First-principles data

compound  space group  case  theory  remark  result
monoclinic hafnia  -  silicon–silicon complex (SiHf–SiHf), charge -2, C1 symmetry, atom: the defect's Si with the shorter distance to its nearest O, with 4 O as neighbours  r2SCAN  -  ω_E (stiffest axis, all other atoms clamped) 647 cm⁻¹; single-atom vibrational frequency along the axis of intermediate stiffness with all other atoms frozen 598 cm⁻¹; Einstein wavenumber along the softest principal axis (all other atoms fixed) 492 cm⁻¹
gallium(III) nitride  -  fluorine replacing nitrogen (FN), charge +2, C3v symmetry, atom: the defect's F, with 4 Ga as neighbours  HSE06 at r2SCAN's lattice  -  Einstein wavenumber ν̃_E in the stiffest direction with the remaining atoms held fixed (supercell of 72 sites, one k-point) 229 cm⁻¹
α-quartz silicon dioxide  -  phosphorus–carbon complex (PSi–CO), charge +1, C1 symmetry, atom: the defect's P, with 3 O and 1 C as neighbours  r2SCAN  -  ω_E (stiffest axis, all other atoms clamped) 740 cm⁻¹; single-atom vibrational frequency along the axis of intermediate stiffness with all other atoms frozen 722 cm⁻¹; Einstein wavenumber along the softest principal axis (all other atoms fixed) 677 cm⁻¹
4H-silicon carbide  -  carbon–aluminum complex (C_i–Al_Si), 4H polytype, charge +1, Cs symmetry, atom: the defect's C, with 1 C, 1 Si and 1 Al as neighbours  r2SCAN  -  ω_E (stiffest axis, all other atoms clamped) 1340 cm⁻¹; single-atom vibrational frequency along the axis of intermediate stiffness with all other atoms frozen 596 cm⁻¹; Einstein wavenumber along the softest principal axis (all other atoms fixed) 393 cm⁻¹
2H-tungsten diselenide  -  tantalum–nitrogen complex (TaW–NSe), 2H polytype, at the measured lattice, charge -1, Cs symmetry, atom: the defect's N, with 2 W and 1 Ta as neighbours  r2SCAN  -  ω_E (stiffest axis, all other atoms clamped) 590 cm⁻¹; single-atom vibrational frequency along the axis of intermediate stiffness with all other atoms frozen 573 cm⁻¹; Einstein wavenumber along the softest principal axis (all other atoms fixed) 544 cm⁻¹
HfSiO4  I41/amd  P on Si's site next to interstitial H, charge 0, Cs symmetry, atom: the defect's P, with 1 H and 4 O as neighbours  r2SCAN  -  ω_E (stiffest axis, all other atoms clamped) 687 cm⁻¹; single-atom vibrational frequency along the axis of intermediate stiffness with all other atoms frozen 646 cm⁻¹; Einstein wavenumber along the softest principal axis (all other atoms fixed) 610 cm⁻¹
diamond-cubic Ge  Fd-3m  interstitial F next to interstitial H, at the measured lattice, charge 0, C3v symmetry, atom: the defect's F, with 1 Ge as neighbours  r2SCAN  the structure may be metastable in r2SCAN  ω_E (stiffest axis, all other atoms clamped) 417 cm⁻¹; single-atom vibrational frequency along the axis of intermediate stiffness with all other atoms frozen 240 cm⁻¹; Einstein wavenumber along the softest principal axis (all other atoms fixed) 239 cm⁻¹
β-silicon nitride  P63/m, no. 176  silicon-on-nitrogen antisite defect (SiN), charge +2, C1 but nearly C3 symmetry, atom: the defect's Si, with 1 N and 3 Si as neighbours  r2SCAN  -  ω_E (stiffest axis, all other atoms clamped) 479 cm⁻¹; single-atom vibrational frequency along the axis of intermediate stiffness with all other atoms frozen 435 cm⁻¹; Einstein wavenumber along the softest principal axis (all other atoms fixed) 378 cm⁻¹
β-gallium(III) oxide  C2/m, no. 12  zirconium–carbon complex (ZrGa–CO), charge -1, at a 6-fold site of Ga and a 4-fold site of O, C1 symmetry, atom: the defect's C, with 3 Ga and 1 Zr as neighbours  r2SCAN  -  ω_E (stiffest axis, all other atoms clamped) 889 cm⁻¹; single-atom vibrational frequency along the axis of intermediate stiffness with all other atoms frozen 698 cm⁻¹; Einstein wavenumber along the softest principal axis (all other atoms fixed) 609 cm⁻¹
sapphire (aluminum oxide)  -  zinc–carbon complex (ZnAl–CAl), charge 0, C1 symmetry, atom: the defect's C, with 3 O as neighbours  r2SCAN  -  ω_E (stiffest axis, all other atoms clamped) 1292 cm⁻¹; single-atom vibrational frequency along the axis of intermediate stiffness with all other atoms frozen 1192 cm⁻¹; Einstein wavenumber along the softest principal axis (all other atoms fixed) 716 cm⁻¹
zinc(II) selenide  -  hydrogen–nitrogen complex (H_i–N_Se), charge 0, C3v symmetry, atom: the defect's H, with 1 N as neighbours  r2SCAN  -  ω_E (stiffest axis, all other atoms clamped) 3244 cm⁻¹; single-atom vibrational frequency along the axis of intermediate stiffness with all other atoms frozen 790 cm⁻¹; Einstein wavenumber along the softest principal axis (all other atoms fixed) 789 cm⁻¹
diamond cubic Si  Fd-3m  Sn on Si's site next to interstitial C, charge +1, Cs symmetry, atom: the defect's C, with 3 Si as neighbours  r2SCAN  -  ω_E (stiffest axis, all other atoms clamped) 901 cm⁻¹; single-atom vibrational frequency along the axis of intermediate stiffness with all other atoms frozen 688 cm⁻¹; Einstein wavenumber along the softest principal axis (all other atoms fixed) 290 cm⁻¹
zinc(II) oxide  -  magnesium replacing zinc (MgZn), charge 0, C3v symmetry, atom: the defect's Mg, with 4 O as neighbours  r2SCAN  -  ω_E (stiffest axis, all other atoms clamped) 402 cm⁻¹; single-atom vibrational frequency along the axis of intermediate stiffness with all other atoms frozen 401 cm⁻¹; Einstein wavenumber along the softest principal axis (all other atoms fixed) 383 cm⁻¹
zinc-blende SiGe  F-43m  interstitial H, an ordered alloy, charge -1, C3v symmetry, atom: the defect's H, with 1 Si as neighbours  r2SCAN  -  ω_E (stiffest axis, all other atoms clamped) 1420 cm⁻¹; single-atom vibrational frequency along the axis of intermediate stiffness with all other atoms frozen 805 cm⁻¹; Einstein wavenumber along the softest principal axis (all other atoms fixed) 798 cm⁻¹
HfZrO4  Pc  Ga on Hf's site next to interstitial H, polar orthorhombic phase, Hf and Zr in alternate (001) planes, charge -2, C1 symmetry, atom: the defect's H, with 1 Zr, 2 Hf and 5 O as neighbours  r2SCAN  the structure may be metastable in r2SCAN  ω_E (stiffest axis, all other atoms clamped) 1519 cm⁻¹; single-atom vibrational frequency along the axis of intermediate stiffness with all other atoms frozen 1361 cm⁻¹; Einstein wavenumber along the softest principal axis (all other atoms fixed) 1079 cm⁻¹
cuprite copper(I) oxide  -  hydrogen–hydrogen complex (H_i–H_i), charge 0, C1 symmetry, atom: the defect's H nearest to O, with 1 O as neighbours  r2SCAN  the structure may be metastable in r2SCAN; the defect has a further local mode, which wasn't calculated  ω_E (stiffest axis, all other atoms clamped) 3272 cm⁻¹; single-atom vibrational frequency along the axis of intermediate stiffness with all other atoms frozen 909 cm⁻¹; Einstein wavenumber along the softest principal axis (all other atoms fixed) 529 cm⁻¹